First-principles data

## amorphous InGaZnO4, Ga atom (bonded to 4 O at 1.81 to 1.87 Å) (the lower in coupling of 2 such), defect-free, quenched sample 5
r2SCAN with semicore states results
remark: such values missed their lab check; a learned potential made the glass
C_Q(⁷¹Ga): 16.4 MHz